{"compound": "RbLiHgF6", "space_group": "P312", "system": "neutral Hg interstitial, 27-atom cell, from the pure elements", "method": "DFT-r2SCAN", "formation energy E_f [eV]": -4.91}
{"compound": "Ag3Zn2Al6", "space_group": "R-3m", "system": "Ga substituting for Al (next to 9 Al and 3 Zn), 1 in 24", "method": "DFT-r2SCAN", "substitution energy E_sub [eV]": 0.14}
{"compound": "Ga3La3Rh2", "space_group": "P-62m, No. 189", "method": "DFT-PBEsol", "mass density [g/cm3]": 7.713, "mean NN distance [Å]": 2.837, "cell parameter a [Å]": 7.143, "c [Å]": 4.052, "mean separation ⟨d⟩ between gallium and its 10 closest neighbors [Å]": 3.091}
{"compound": "SSbSeSnY4", "space_group": "P2/m, No. 10", "method": "DFT (LDA)", "ΔHf [eV per atom]": -1.58}
{"compound": "(010) AsBi3Se3 surface", "space_group": "P21/m, No. 11", "system": "6.3 Å film", "method": "DFT-r2SCAN", "computed band-gap energy [eV]": 0.15}
{"compound": "AgBaZn2", "space_group": "R3m, No. 160", "method": "PET-OMAD-S (machine-learned potential)", "lowest zone-center optical phonon frequency (negative if imaginary) [cm^-1]": 47.99}
{"compound": "CoNbTe2", "space_group": "P3m1, No. 156", "system": "neutral Co-site vacancy, 36-atom cell, from the pure elements", "method": "rVV10", "formation energy E_f [eV]": 1.11}
{"compound": "BiLaY", "space_group": "P4/nmm, No. 129", "method": "DFT-HSE06", "average volume per atom [Å3/atom]": 32.5}